Calculated properties

According to HSEsol, Cd4In2Te7 [C2] has an average volume per atom of 34.4 Å3/atom.